DFT results

DFT (r2SCAN) run on ZnIn2SnP4 (I-4, No. 82) finished: clamped-ion permittivity ε_∞ computed with the r2SCAN functional = 10.05
DFT (r2SCAN) run on Cs4AsH (C2/c, No. 15) finished: clamped-ion permittivity ε_∞ computed with the r2SCAN functional = 6.19
DFT (r2SCAN) run on InAsSe (Pbam) finished: clamped-ion permittivity ε_∞ computed with the r2SCAN functional = 8.17
DFT (r2SCAN) run on RbCdGeAs2 (P-1, No. 2) finished: clamped-ion permittivity ε_∞ computed with the r2SCAN functional = 8.66
DFT (r2SCAN) run on Mg3V2O8 (Cmce, No. 64) finished: clamped-ion permittivity ε_∞ computed with the r2SCAN functional = 3.56
DFT (r2SCAN) run on LiInS2 (Pna21) finished: clamped-ion permittivity ε_∞ computed with the r2SCAN functional = 4.58
DFT (r2SCAN) run on Be2Ge2As3P (C2) finished: clamped-ion permittivity ε_∞ computed with the r2SCAN functional = 10.75
DFT (r2SCAN) run on In4SnSe8 (R3m, No. 160) finished: clamped-ion permittivity ε_∞ computed with the r2SCAN functional = 8.85
DFT (r2SCAN) run on trirutile MgSb2O6 finished: clamped-ion permittivity ε_∞ computed with the r2SCAN functional = 3.82
DFT (r2SCAN) run on SrTi(BO3)2 (R-3, No. 148) finished: clamped-ion permittivity ε_∞ computed with the r2SCAN functional = 3.72
DFT (r2SCAN) run on weberite-type Na2Te2O7 finished: clamped-ion permittivity ε_∞ computed with the r2SCAN functional = 3.50
DFT (r2SCAN) run on Sr6Y2Al4O15 (P2/c, No. 13) finished: clamped-ion permittivity ε_∞ computed with the r2SCAN functional = 3.28
DFT (r2SCAN) run on GaSe2 (P21/c, No. 14) finished: clamped-ion permittivity ε_∞ computed with the r2SCAN functional = 6.25
DFT (r2SCAN) run on TlPt2S3 (P-3m1, No. 164) finished: clamped-ion permittivity ε_∞ computed with the r2SCAN functional = 12.21
DFT (r2SCAN) run on AuGaI4 (I-4, No. 82) finished: clamped-ion permittivity ε_∞ computed with the r2SCAN functional = 5.15
DFT (r2SCAN) run on Ag2MgSiSe4 (I-42m, No. 121) finished: clamped-ion permittivity ε_∞ computed with the r2SCAN functional = 6.25